Calculated properties

- Ga2Nb3 (P4/mbm, no. 127), In in dilute solid solution: r2SCAN heat of solution of In on Ga's site 0.62 eV, heat of solution of In on Ga's site at saturation 0.88 eV, change of volume by one atom of In on Ga's site 7.6 Å³, binding energy of In on Ga's site with a vacancy 0.37 eV
- In2TeSe2 (I41md), (101) surface: r2SCAN surface energy 0.40 J/m2
- ZrWO5 (C2/c): G0W0 with the Bethe-Salpeter equation (from r2SCAN) computed optical gap by G0W0 and the Bethe-Salpeter equation 4.41 eV, energy of the lowest direct exciton by G0W0 and the Bethe-Salpeter equation 4.44 eV, computed binding energy of the exciton that the optical gap counts 0.66 eV
- Ga9Pt2Y3 (Immm, no. 71): r2SCAN+rVV10 bulk modulus 103 GPa
- Hf4BN2 (C2/m): r2SCAN volume 14.1 Å³/atom
- A15 BiNb3, (111)-oriented surface: r2SCAN surface energy 1.90 J/m2
- Li3TeSe3Cl (R3m, no. 160): r2SCAN+rVV10 formation energy -1.04 eV/atom
- AuY5Te4 (I4/m, no. 87), (310)-oriented surface: r2SCAN surface energy 0.60 J/m2
- CrC (Fm-3m): PBEsol largest atomic moment 0.75 μB, magnetisation 0.00 T, size of the spin polarisation at Fermi level 0.00 %, lead of parallel spins over the best other order -10 meV per magnetic atom
- Zn4Se3S (Pmm2, no. 25): r2SCAN+rVV10 binding energy of a hydrogen-like donor 24.9 meV, orbital radius of a hydrogen-like donor 31.7 Å, static permittivity that screens a point charge 9.1
- K2Nb5O9 (P4/mmm): r2SCAN bulk modulus 197 GPa
- Sr2Ti2O5 (P4/mmm): r2SCAN largest atomic moment 0.23 μB, magnetisation 0.00 T, size of the spin polarisation at Fermi level 0.00 %, lead of parallel spins over the best other order -9 meV per magnetic atom
- BiLiSiO4 (Pna21, no. 33), (100)-oriented surface: r2SCAN surface energy 0.62 J/m2
- InCu2La (Fm-3m, no. 225), compare: mixture: RPBE against the same mixture relaxed again energy in RPBE above the mixture of its competing phases 25 meV per atom
- Bi12AlO20 (I23): r2SCAN net magnetic moment 0.00 μB/atom
- chalcopyrite CuTlS2: r2SCANh density 6.24 g/cm³, energy above competing phases -21 meV/atom; vs lab value: density 6.07 g/cm³ (chalcopyrite)
- beta-Al2TiO5 (Cmcm): HSE06 with spin-orbit coupling where it matters, over all directions mean electron effective mass 2.70 m_e
- HgCu2GeTe3S (Cm, no. 8): r2SCAN+rVV10 elongation of the equilibrium shape 1.01, flatness of the equilibrium shape 1.081, share of the equilibrium shape on its main form of face 13 %, mean surface energy of the equilibrium shape 0.49 J/m², formation energy of a 5 nm particle -0.069 eV per atom, sphericity of the equilibrium shape 0.97
- W5Li7O16 (P1, no. 1): r2SCAN+U largest atomic moment 0.87 μB, magnetisation 0.00 T
- ZrPtGa (Pnma): r2SCAN bulk modulus 168 GPa
- SiCCl3F3 (C2/m): HSE06 net magnetic moment 0.00 μB/atom
- SnGeS4 (I-4, no. 82): r2SCAN bulk modulus 19 GPa
- SrGeTeO6 (P312, no. 149): HSE06 computed least direct gap 5.43 eV, density 5.25 g/cm³, energy above competing phases -64 meV/atom
- Be7OsGe8As16 (P1, no. 1): r2SCAN formation energy -0.15 eV/atom